Simulation summary

| formula | symmetry | theory | ΔH_f [eV atom⁻¹] |
|---|---|---|---|
| Cd2RhO4 | Pbam | r²SCAN | -1.09 |
| Ti4Ge2CN | P-3m1 | r²SCAN | -1.09 |
| Mg3CuAu12 | P4/mmm | r²SCAN | -0.30 |
| CuMn7(PO4)12 | P1 | r2SCAN+U | -1.98 |
| C12H16CoN2O6 | C2/c | r2SCAN+rVV10 | -0.42 |
| SrCaCuTe3 | Cmcm | r2SCAN+rVV10 | -1.25 |
| murdochite-type Mg6MnO8 | - | r2SCAN+U | -2.85 |
| Tb12Os5C15 | P-62m | r²SCAN | -0.49 |
| BaAgScS3 | P21/m | r²SCAN | -1.78 |
| ScMg2Rh3 | P-3m1 | r²SCAN | -0.73 |
| PdPtGa2 | P21 | r²SCAN | -0.68 |
| rubidium tungstate (Rb2WO4) | C2/m | r²SCAN | -2.36 |
| fransoletite (Ca3Be2(HPO4)2(PO4)2·4H2O) | - | r²SCAN | -2.22 |
| HoNiSb | F-43m | r²SCAN | -1.02 |
| Zr2CSe MAX phase | P63/mmc | r²SCAN | -1.39 |
| Ca2Cu3InGe4 | P-4m2 | r²SCAN | -0.36 |
| BaCa2Au | Cmcm | r²SCAN | -0.44 |
| TiCr2Al5 | I4/mmm | r²SCAN | -0.27 |
| Y2MgRhO6 | P21/c | r²SCAN | -2.82 |
| ScNiPdSn | F-43m | r²SCAN | -0.68 |
| Ti2WPd | P4/mmm | r²SCAN | -0.35 |
| CaNiSb2 | P4/nmm | r²SCAN | -0.61 |
| Ca2Cu15Ag2 | R-3m | r²SCAN | -0.05 |
| NdYbS3 | Cmcm | r²SCAN | -2.23 |
| Ba3Ag2Sn4 | C2/m | r²SCAN | -0.62 |
| NaTlS2O7 | P-1 | r²SCAN | -1.56 |
| Zr4C2P | Cmcm | r²SCAN | -1.10 |
| ZrTa2Al4 | I4/mmm | r²SCAN | -0.42 |
| CaNi4B | P6/mmm | r²SCAN | -0.28 |
| Fr2Pu2O7 | C2/m | r²SCAN | -2.56 |
| LaCo2BC | Cmcm | r²SCAN | 0.03 |
| NiPdPt2 | R3m | r²SCAN | -0.11 |